We ran r2SCAN+SOC on Ag-site Au (4-fold site) in tetragonal BiAg2BaP (#129) (1 in 16) and found that its substitution energy E_sub is 0.03 eV.
We ran OFR2 on Ti-site Sc in 1T-TiTe2 (#164) (1 in 9) (remark: doubtful: it includes the strain energy of another functional's geometry) and found that its substitution energy E_sub is -0.85 eV.
When Sn-site Mg in chalcopyrite SnZnAs2 (#122) (1 in 8) is calculated with rMS-RPBEl (remark: doubtful: it includes the strain energy of another functional's geometry), the substitution energy E_sub is 0.41 eV.
We ran LDA on Ti-site W in monoclinic Nb5Ti (#12) (1 in 4) (remark: doubtful: it includes the strain energy of another functional's geometry) and found that its substitution energy E_sub is -0.20 eV.
We ran AM05 on Au-site Ag in rhombohedral Bi6AuPd3Sb2 (#148) (1 in 4) (remark: doubtful: it includes the strain energy of another functional's geometry) and found that its substitution energy E_sub is 0.54 eV.
When B-site P in tetragonal Rh5TiSc2B2 (#127) (1 in 8) is calculated with PBEsol, the substitution energy E_sub is -0.25 eV.
We ran MS-PBEl on Pd substituting for Sc in rock-salt ScSe (Fm-3m) (1 in 16) (remark: doubtful: it includes the strain energy of another functional's geometry) and found that its substitution energy E_sub is 0.88 eV.
We ran HSE06 on Mg substituting for Ni in Ni3Si (Pm-3m) (1 in 24) and found that its substitution energy E_sub is 0.43 eV.
When S substituting for N (site 2 of 3) in Hf3Zr2TiN6 (P-3m1) (1 in 24) is calculated with PBEsol, the substitution energy E_sub is 2.69 eV.
We ran LDA on Ga substituting for In (next to 3 Ag and 9 In) in Ag3In4Sn (P3m1) (1 in 16) (remark: doubtful: it includes the strain energy of another functional's geometry) and found that its substitution energy E_sub is 0.10 eV.
When Te-site Sb (site 4 of 4) in monoclinic Zn5Hg3S4Te4 (#6) (1 in 8) is calculated with PET-OMAD-S (machine-learned potential), the substitution energy E_sub is 1.25 eV.
When P-site Ge in dittmarite-type KH2CoPO5 (1 in 4) is calculated with PBEsol, the substitution energy E_sub is 3.17 eV.
When Sb substituting for Se (site 1 of 2) in BeCdSe2 (Pna21) (1 in 16) is calculated with r2SCAN, the substitution energy E_sub is 2.92 eV.
We ran PBEsol on In-site Mg in monoclinic In2NbHf5 (#12) (1 in 8) (remark: doubtful: it relaxed to a cell whose proportions differ from the given one's by over 8%) and found that its substitution energy E_sub is 0.51 eV.
When Mo substituting for Ta in Ta3Al2C (P4132) (1 in 12) is calculated with r2SCAN+SOC (remark: doubtful), the substitution energy E_sub is 0.63 eV.
When Hf substituting for V in VW2B2 (P4/mbm) (1 in 6) is calculated with r2SCAN+SOC, the substitution energy E_sub is 1.44 eV.
We ran r2SCAN on P-site Si (next to 1 B) in monoclinic GaBPSb (#8) (1 in 6) and found that its substitution energy E_sub is 1.09 eV.
We ran SevenNet-l3i5+D3(BJ) (machine-learned potential) on S-site P (site 1 of 2) in rhombohedral CrS2 (#160) (1 in 32) (remark: doubtful: it relaxed to a cell whose proportions differ from the given one's by over 8%) and found that its substitution energy E_sub is 0.37 eV.
We ran r2SCAN on Ge-site Al (site 6 of 8) in monoclinic Ge4Si3 (#8) (1 in 24) (remark: doubtful) and found that its substitution energy E_sub is 0.33 eV.
We ran optB88-vdW on Cd-site In (site 2 of 4) in monoclinic Cd4MgS2Se3 (#8) (1 in 12) (remark: doubtful: it includes the strain energy of another functional's geometry) and found that its substitution energy E_sub is 0.69 eV.
We ran PBEsol on Pb-site Zr in orthorhombic PbO2 (#62) (1 in 8) and found that its substitution energy E_sub is -7.55 eV.
When Ga-site Be in tetragonal Ga2InAs2Sb (#119) (1 in 10) is calculated with r2SCAN (remark: doubtful), the substitution energy E_sub is 0.69 eV.
When S-site Te in cubic Cu3AsS4 (#215) (1 in 16) is calculated with PET-OMAD-S (machine-learned potential), the substitution energy E_sub is 0.73 eV.
When O-site P in tetragonal MoOCl4 (#79) (1 in 4) is calculated with r2SCAN+D3(BJ), the substitution energy E_sub is 4.91 eV.